ordered Ga0.75Al0.25As (P-4m2, no. 115), +2% biaxial strain parallel to (001), zero out-of-plane strain by r²SCAN+D3(BJ) => lowest zone-center optical phonon frequency (negative if imaginary) 72.37 cm⁻¹
2H-indium arsenide, -3% (0001) biaxial strain by PET-OMAD-S (machine-learned potential) => lowest zone-center optical phonon frequency (negative if imaginary) 36.68 cm⁻¹
zinc-blende indium nitride, -3% (001) biaxial strain by PBE+D3(BJ) => lowest zone-center optical phonon frequency (negative if imaginary) 453.9 cm⁻¹
Ga2PAs (P3m1) by PBEsol => lowest zone-center optical phonon frequency (negative if imaginary) 62.06 cm⁻¹
CsRbSnCl6 (F-43m, no. 216) by PET-OMat-S (machine-learned potential) => lowest zone-center optical phonon frequency (negative if imaginary) 23.76 cm⁻¹
AgIn (P-6m2, no. 187), +3% (0001) biaxial strain by PBEsol => lowest zone-center optical phonon frequency (negative if imaginary) 77.53 cm⁻¹
CoPdGe (P4/nmm, no. 129) by SevenNet-0 (machine-learned potential) => lowest zone-center optical phonon frequency (negative if imaginary) 70.93 cm⁻¹
BaZrAu4Al4 (P4mm) by MACE-MPA-0 (machine-learned potential) => lowest zone-center optical phonon frequency (negative if imaginary) 36.52 cm⁻¹